Calculated properties

formula  space group  system  method  result
ScVGe4  F222  +1% biaxial strain in the (010) plane  PBE  volume 16.8 Å³/atom
Sc2TaNbO8  P2  +6.75% shear strain between [010] and [100]  r²SCAN  mean distance to the nearest neighbour 1.942 Å; shortest distance from O to its first shell of neighbours 1.862 Å; longest distance from O to its first shell of neighbours 2.304 Å